Calculated properties

With RPBE, we obtain for Ni_5 on clean NiAl(110) (not reacted with the substrate) (remark: the same calculation in r2SCAN+rVV10 missed its lab check) an energy of the heaped or upright form less the flat-lying form of 0.45 eV.
With RPBE//rev-vdW-DF2, we obtain for the reaction SiH2* → SiH* + H* on Si-terminated ZrSi2(021) (axes c < a < b) an activation barrier relative to the adsorbed reactant of 0.26 eV.
With harmonic transition-state theory on RPBE//rev-vdW-DF2, we obtain for the reaction Ti(CH3CH(CH3)O)2(NH3)* → Ti(CH3CH(CH3)O)2(NH2)* + H* on N/Ti-terminated TiN(100) (remark: the barrier may be too low, as DFT didn't follow the whole path) a log10 of the forward rate constant in s⁻¹ at 200 °C of 7.5, a log10 of the forward rate constant in s⁻¹ at 300 °C of 8.3, a log10 of the forward rate constant in s⁻¹ at 400 °C of 8.8 and a log10 of the reverse rate coefficient in s⁻¹ per surface site at 300 °C, for unit coverages of the reacting species of 5.9.
With ωB97M(2)//PBE0-D3(BJ), we obtain for the gas-phase reaction Pd(CO)4 → Pd(CO)3 + CO (remark: not checked against measurements) a BDE at 298 K of 51.6 kJ/mol.
Calculations on an O atom (bonded to 1 Ga and 3 Zn; to 1 Ga and 2 Zn without the defect; 3.54 Å from the defect) at interstitial H (charge -1; as a hydroxyl; nearest metals Ga at 2.4 Å, Zn at 2.5 Å, Zn at 2.5 Å, Zn at 2.6 Å and Zn at 3.0 Å) in amorphous Ga-Zn mixed oxide with a molar Ga-to-Zn ratio of 1:5 with r²SCAN (remark: such values missed their lab check; a learned potential made the glass; it may ionize in a larger cell; metals trap two of the electrons, and in HSE06 such forms are almost never as stable as charge +1; includes a lasting rearrangement of the glass) yield a C_Q (e²qQ/h) of ¹⁷O of 1.77 MHz and an asymmetry ηQ of the quadrupole coupling tensor of 0.50.
With r2SCAN+rVV10, we obtain for a free-standing (111) film of 5 cation layers cut from polar orthorhombic (Pca21) Hf0.5Zr0.5O2 (polar axis c, Hf and Zr in alternate planes, with 1 × (F⁻ added on the positive face and O replaced by F on the negative face) per 45 Å² cell) (remark: the same calculation in HSE06 missed its lab check; the k-mesh can miss a band edge) an E_vac − E_VBM(bulk) at the positive polar surface of 7.68 eV and an E_vac − E_VBM(bulk) at the negative polar surface of 7.18 eV.
With ωB97M-V//ωB97X-D3(BJ), we obtain for the gas-phase dissociative electron attachment e⁻ + Rh(Me-amd)(cod) → Rh(cod) + Me-amd⁻ (Me-amd: N,N'-dimethylacetamidinato, cod: 1,5-cyclooctadiene) (remark: not checked against measurements) a thermochemical reaction threshold ΔE(0 K) of 2.13 eV.
With r2SCAN+rVV10//rev-vdW-DF2, we obtain for dissociation of adsorbed IrCl into adsorbed Ir and adsorbed Cl on Al/Ir-terminated IrAl(110) (remark: the same calculation in rev-vdW-DF2 missed its lab check) an activation barrier relative to the adsorbed reactant of 0.66 eV.
With ωB97M-V//ωB97X-D3(BJ), we obtain for gaseous Si(NC4H8)⁻ (triplet, anion of: (pyrrolidino)silicon) (remark: the singlet is spin-contaminated, so the true gap may differ much; a ground state's spin is unsure) a singlet–triplet electronic energy gap (ES − ET) of 0.06 eV.
Calculations on an O atom (in Cl3H2HfO3Ti; bonded to H and Hf; accepting an H bond from O) of the adsorbed product of the step Hf-O-H* + TiCl4 → Hf-O-TiCl3* + HCl (earlier: HfCl4 binds at O-H and loses Cl as HCl, then H2O replaces the grafted group's Cl with OH, releasing HCl (three times)) on (101)-oriented α-cristobalite SiO2 with a single-silanol surface concentration of 4.9 × 10¹⁴ cm⁻² (adsorbed at an areal density of 0.61/nm²) with r2SCAN ΔSCF on r2SCAN+rVV10 geometries (remark: not checked against measurements; the product may have lower forms) yield an oxygen 1s core-electron binding energy shift (ΔCEBE) from O bonded to 2 H in gaseous H2O of -1.71 eV, an initial-state O 1s chemical shift referenced to O bonded to 2 H atoms in the free H2O molecule of 0.89 eV and a final-state relaxation contribution to the O 1s chemical shift from oxygen bonded to 2 hydrogen atoms in the free H2O molecule of -2.60 eV.
Calculations on a C-on-S substitution (C_S) in 3R-MoS2 (at the 3a Wyckoff position with 3 Mo nearest neighbours, average distance 2.40 Å) with r2SCAN+rVV10 yield a no. of unpaired e⁻ (charge 0) of 0.0, a no. of unpaired e⁻ (charge -1) of 1 and a local magnetic moment on the C atom in charge state -1, within its PAW sphere of 0.29 Bohr magnetons.
With r2SCAN+rVV10, we obtain for the band of the O-H stretch of OH bonded to two Hf (one mode per cell) at the reacting site after the step O-H* + HfCl4 → O-HfCl3* + HCl on OH-covered monoclinic HfO2(-111) (2.3 terminal OH nm⁻², 2.3 bridging OH nm⁻²) (simulation cell of 1.3 nm²) (remark: not checked against measurements; the product may have lower forms) a per-cell infrared absorption intensity for light polarized normal to the surface of 1.9 km/mol.
Calculations on gaseous PBr (name: phosphorus monobromide) with ωB97M-V//ωB97X-D3(BJ) yield a P 3p contribution to the orbital from which the electron is removed in vertical ionisation of 78 %, a Br 4p contribution to the orbital from which the electron is removed in vertical ionisation of 21 % and a r_rms of the orbital vacated on vertical ionisation of 1.6 Å.
With HSE06+rVV10 on r2SCAN+rVV10 geometries, we obtain for Sb adatom on porous free-standing graphene lacking one six-atom ring, with 6 in-plane N atoms taking the place of the rim atoms (remark: the same calculation in r2SCAN+rVV10 missed its lab check) an E_bind at the most favourable binding site, free-atom reference, positive when bound of 3.62 eV and a ΔE_min (ref. adatom on pristine sheet) of -3.43 eV.
With HSE06 on r2SCAN geometries, we obtain for a Zn atom (neighbours O at 1.96, 1.98, 2.02 and 2.02 Å; nearest metal Zn at 3.08 Å; 4.09 Å from the defect) at an O vacancy holding one H (charge 0; as H on metal; the missing O was bonded to 2 In and 1 Ga; nearest metals Ga at 1.8 Å, In at 2.0 Å, In at 3.0 Å, Zn at 3.1 Å and In at 3.8 Å) in a-InGaZnO4 at a low density of 4.75 g/cm³ (remark: a learned potential made the glass; this form is never the stable one in HSE06) an integrated s spin density within the atom's PAW sphere of 0.001 electrons, a np↑ − np↓ within the atomic PAW sphere of 0.003 electrons and a local d spin magnetization in the PAW sphere of 0.003 electrons.
With rev-vdW-DF2, we obtain for the loss of one H atom from adsorbed CH3CH2CHCH2 to the Ir(211) surface, leaving CH3CHCHCH2* and H* (remark: not checked against measurements) a reaction energy with each species adsorbed separately of -0.85 eV.
Calculations on the 9-cation-layer free-standing (110) slab of NaCl-type ZnO (Fm-3m) (unpassivated) with PBEsol on r2SCAN+rVV10 geometries (remark: not checked against measurements) yield a γ_surf (mean of both faces) of 1.61 J m⁻², an energy difference ΔE relative to the bulk P63mc wurtzite polymorph of 513.2 meV per cation, an energy of the crystal that it was cut from relative to the bulk wurtzite (P63mc) phase of 226.5 meV per cation and an absolute vacuum-level difference between the two surfaces of 0.00 eV.
With r2SCAN+rVV10, we obtain for 2H-MoSe2 (P63/mmc) doped on the Mo site to V/(V + Mo) = 12.5% (2.0×10²¹ cm⁻³) (bulk layered crystal, periodic array of neutral dopants, at the undoped r2SCAN+rVV10 lattice, site symmetry -6m2) (remark: not checked against measurements) a mean NN distance dNN of V of 2.480 Å, a displacement of the V atom from its ideal lattice site of 0.00 Å, a mag. moment/dopant of 0.61 Bohr magnetons and a mean undoped-host bond length at the substitution site of 2.530 Å.
With HSE, we obtain for Li/Nb co-substituted wurtzite GaN with cation-site fractions of 4.17% Li and 4.17% Nb (fully relaxed, single Ga44Li2Nb2N48 SQS) (remark: not checked against measurements) an open-circuit LA velocity along c, vL^D of 7.83 km s⁻¹.
Calculations on the exchange reaction Si(CH3)4(g) + Zn(C2H5)2(g) → Si(CH2CH3)(CH3)3(g) + Zn(C2H5)(CH3)(g) with ωB97X-D3(BJ) yield a r(Si–C) for the bond formed in the first product of 1.88 Å, a Si-C Mayer BO (bond formed, product 1) of 1.07, a Hirshfeld stockholder charge on the first product's silicon atom of 0.38 e, a length of the newly formed Zn–C bond in the second product of 1.94 Å, a Mayer bond order of the new Zn-C bond in the second product of 1.01 and a partial atomic charge of zinc in the second product (Hirshfeld method) of 0.48 e.
Calculations on Mg/Zr co-substituted wurtzite GaN with cation-site fractions of 25% Mg and 25% Zr (fully relaxed, single Ga24Mg12Zr12N48 SQS) with r2SCAN+rVV10 (remark: not checked against measurements) yield an a of 3.353 Å and a c-axis lattice parameter of 5.178 Å.
Calculations on an In atom (bonded to 6 O; 2.89 Å from the defect) at interstitial H (charge -1; as a hydroxyl; nearest metals Zn at 2.5 Å, Zn at 2.6 Å, Zn at 2.6 Å, In at 2.9 Å and In at 2.9 Å) in amorphous In-Ga-Zn-O (In:Ga:Zn = 5:1:3) with LAK on r2SCAN geometries (remark: such values missed their lab check, which had only other elements; a learned potential made the glass; metals trap two of the electrons, and in HSE06 such forms are almost never as stable as charge +1; includes a lasting rearrangement of the glass) yield a ¹¹⁵In C_Q of 136 MHz.
Calculations on MoOCl4 adsorbed on a full inhibitor layer of ethanol (bound by EtOH + OH* → C2H5O* + H2O; 5.4 per nm²) on amorphous Al2O3 with 7.2 OH per nm² (1.11 nm² cell) with r2SCAN+rVV10 (remark: not checked against measurements; one patch of a glass that a learned potential made; the slab has a lower form) yield an energy of molecular adsorption, with negative values meaning bound of -0.52 eV.
With LAK ΔSCF on r2SCAN geometries, we obtain for a Ti atom (bonded to 5 N at 2.08 to 2.15 Å and 1 O at 2.14 Å; bonded to the added O; 2.1 Å into the electrode from the electrode's outer plane against the amorphous SiO2) at O on N's site (4.2 Å into the electrode from the electrode's outer plane against the amorphous HfO2) in a stack of amorphous HfO2/amorphous SiO2 stack sandwiched between TiN(001) electrodes with 1.7 additional oxygen atoms/nm² (remark: atoms' shifts narrowly missed their lab check; one small model of the interface) a Ti 2p BE shift vs. the same atom without the defect of -0.02 eV.